First-principles data

Q: What does rev-vdW-DF2//r²SCAN+rVV10 give for the reaction NiCp2 → Ni(C5H5)* + C5H5* (NiCp2 = bis(cyclopentadienyl)nickel) at a full inhibitor layer of aniline (bound by aniline → C6H6N* + ½ H2; 4.5 per nm²), less one molecule per cell, on TiN (100), bare (A = 1.78 nm² per cell) (remark: not checked against measurements; from a constrained structure, not a true saddle)?
A: The ΔE‡ relative to the separated reactants is 3.00 eV, the transition-state energy relative to the adsorbed state is 3.61 eV and the inhibitor-induced shift in transition-state energy (inhibited minus uninhibited surface, each at its best site) is 4.51 eV.

Q: What does transition-state theory on optB88-vdW//r²SCAN+rVV10 give for bis(cyclopentadienyl)cobalt adsorbed on amorphous HfO₂ film surface with an areal OH density of 6.7/nm² (A = 1.19 nm² per cell) (remark: not checked against measurements; one patch of a glass that a learned potential made)?
A: The Arrhenius E_des for intact molecular desorption at 250 °C is 1.04 eV, the lg(k_des/s⁻¹), molecular desorption, T = 150 °C is 4.5, the lg(k_des/s⁻¹), molecular desorption, T = 250 °C is 6.9, the lg(k_des/s⁻¹), molecular desorption, T = 350 °C is 8.5 and the lg(k_des/s⁻¹), molecular desorption, T = 450 °C is 9.6.

Task: estimate the transition-state theory on rev-vdW-DF2//r²SCAN+rVV10 result for HfCl4 adsorbed on a full inhibitor layer of (tert-butyl)(dimethylamino)dimethylsilane (bound by SiMe2(tBu)(NMe2) → SiC8H20N* + ½ H2; 2.0 per nm²) on bare W(110) (1.48 nm² cell) (remark: not checked against measurements; it binds more strongly between the inhibitors; rates may be too high at low temperature; with estimated vibrations).
Answer: lg(k_des/s⁻¹), molecular desorption, T = 150 °C 12.5

Task: estimate the ωB97M-V//r²SCAN+rVV10 result for the reaction O-H* + Ru(EtCp)2 → O-Ru(EtCp)* + EtCpH (Ru(EtCp)2 = bis(ethylcyclopentadienyl)ruthenium) at a full inhibitor layer of (dimethylamino)dimethyl(3,3,3-trifluoropropyl)silane (bound by SiMe2(C2H4CF3)(NMe2) + H* → SiC5H10F3* + C2H7N; 2.1 per nm²), less one molecule per cell, on amorphous SiO₂ film surface with an areal OH density of 4.1/nm² (A = 1.45 nm² per cell) (remark: not checked against measurements; from a constrained structure, not a true saddle; one patch of a glass that a learned potential made; the slab has a lower form).
Answer: ΔE‡ relative to the separated reactants 1.59 eV and transition-state energy relative to the adsorbed state 2.87 eV

Task: estimate the transition-state theory on optB88-vdW//r²SCAN+rVV10 result for the reaction [C6H6N]* + RuCpEt(CO)2 → Et* + [C6H6N]Ru(C5H5)(CO)2 (RuCpEt(CO)2 = dicarbonyl(cyclopentadienyl)(ethyl)ruthenium) at a full inhibitor layer of aniline (bound by aniline → C6H6N* + ½ H2; 5.4 per nm²), less one molecule per cell, on bare Cu(111) slab (A = 1.48 nm², P = 10 Pa) (remark: not checked against measurements; a lower path may exist; a surface atom is drawn up, over an unknown barrier; from a constrained structure, not a true saddle; with estimated vibrations).
Answer: log10 of the rate constant from the adsorbed state in s⁻¹ at 250 °C -24.2

Q: What does r²SCAN+rVV10 give for the reaction C4H11O3Si* + H2 → Si(nBu)(OH)3 + H* at a full inhibitor layer of butyltrihydroxysilane (bound by Si(nBu)(OH)3 → SiC4H11O3* + ½ H2; 5.1 per nm²) on bare Ru(0001) slab (A = 1.57 nm² per cell) (remark: this method missed its lab check on layers' densities and losses)?
A: The transition-state energy relative to the adsorbed state is 0.66 eV and the ΔE‡ relative to the separated reactants is 0.36 eV.